Computed values

polar orthorhombic Hf₀.₅Zr₀.₅O₂ (space group Pca2_1) with 12.5% of the cations replaced by Y and 6.25% of the anions replaced by F (zero stress, single Hf₁₄Zr₁₄Y₄O₆₀F₄ SQS, homogeneous polarization switching via the tetragonal phase) was studied in HSE06 on r²SCAN+rVV10 geometries (remark: not checked against measurements; the tetragonal structure is distorted), where its switching barrier equals 42.7 meV per formula unit.
polar o-Hf₀.₅Zr₀.₅O₂ with 3.12% of the cations replaced by Ba and 1.56% of the O sites left vacant as compensation (biaxially strained (0%) (001) film, single Zr₁₆Hf₁₅BaO₆₃ SQS, coherent polarization reversal by exchange of the polar and nonpolar spacer layers) was studied in HSE06 on r²SCAN+rVV10 geometries (remark: not checked against measurements), where its switching barrier equals 58.7 meV per formula unit.
wurtzite Al₀.₇₅Sc₀.₂₅N with carbon and oxygen impurities occupying 4.17% and 4.17% of the anion sublattice, respectively (zero external stress, single Al₃₆Sc₁₂C₂N₄₄O₂ SQS cell, lowest-lying free (unconstrained) switching path found, 48-f.u. cell) was studied in DFT-r2SCAN (remark: not checked against measurements), where its switching barrier equals 61.9 meV per formula unit.
polar orthorhombic (Pca21) HfO2 with Sc on 12.5% of the cation sites and compensating vacancies on 3.12% of the O sites ((001) film at -2% biaxial strain, one quasi-random Hf28Sc4O62 cell, uniform polarization reversal through the tetragonal structure) was studied in DFT-r2SCAN (remark: not checked against measurements; the tetragonal structure is distorted), where its switching barrier equals 56.4 meV per formula unit, its energy of the reversed state relative to the start, with the dopants left in place equals 24.4 meV per formula unit and its spontaneous polarization (half the charge switched along c) equals 45.8 μC/cm².
AlN (wurtzite), Zn content 16.7% and Ti content 16.7% of cation sites ((0001)-oriented film at +3% epitaxial strain, biaxial, one Al₃₂Zn₈Ti₈N₄₈ special quasirandom structure, uniform switching through the hexagonal layered (h-BN-type) phase) was studied in DFT-r2SCAN (remark: not checked against measurements), where its switching barrier equals 152.0 meV per formula unit, its energy of the reversed state relative to the start, with the dopants left in place equals -2.4 meV per formula unit and its spontaneous polarization (half the charge switched along c) equals 113.6 μC/cm².
polar o-Hf₀.₅Zr₀.₅O₂ with 3.12% of the cations replaced by Sr and 1.56% of the O sites left vacant as compensation ((001)-oriented film at +3% epitaxial strain, biaxial, one Zr₁₆Hf₁₅SrO₆₃ special quasirandom structure, uniform switching through the Pbcm phase, oxygen ions passing through the cation planes) was studied in DFT (LDA) (remark: not checked against measurements), where its switching barrier equals 139.2 meV per formula unit, its energy of the reversed state relative to the start, with the dopants left in place equals 0.6 meV per formula unit and its spontaneous polarization (half the charge switched along c) equals 68.0 μC/cm².
polar o-HfO₂ with 6.25% of the cations replaced by Y and 1.56% of the O sites left vacant as compensation (biaxially strained (0%) (001) film, single Hf₃₀Y₂O₆₃ SQS, coherent polarization reversal through the tetragonal structure) was studied in DFT-PBEsol (remark: not checked against measurements; the tetragonal structure is no minimum here, so the path may pass by others), where its switching barrier equals 65.8 meV per formula unit, its energy of the reversed state relative to the start, with the dopants left in place equals 15.9 meV per formula unit and its spontaneous polarization (half the charge switched along c) equals 49.5 μC/cm².
polar o-Hf₀.₅Zr₀.₅O₂ with 3.12% of the cations replaced by Mg and 1.56% of the O sites left vacant as compensation (biaxially strained (+1%) (001) film, single Zr₁₆Hf₁₅MgO₆₃ SQS, coherent polarization reversal by exchange of the polar and nonpolar spacer layers) was studied in DFT-r2SCAN (remark: not checked against measurements), where its switching barrier equals 29.7 meV per formula unit, its energy of the reversed state relative to the start, with the dopants left in place equals 13.6 meV per formula unit and its spontaneous polarization (half the charge switched along c) equals 44.5 μC/cm².